First-principles data

crystal & case & functional & remark & nuclear quadrupole coupling constant C_Q of ¹⁷O [MHz] \\
\hline
low-density a-InGaZnO$_4$ model with ρ = 4.75 g·cm⁻³ & O atom (bonded to 2 Ga and 1 Zn; 2.91 Å from the defect) at an O vacancy holding one H (charge -1; as H on metal; the missing O was bonded to 2 In and 1 Ga; nearest metals Ga at 1.7 Å, In at 1.9 Å, Ga at 3.3 Å, Zn at 3.6 Å and In at 3.7 Å) & HSE06 on r²SCAN geometries & such values missed their lab check; a learned potential made the glass; it may ionize in a larger cell; metals trap two of the electrons, and in HSE06 such forms are almost never as stable as charge +1; the sign means little, as η is near 1 & -4.92 \\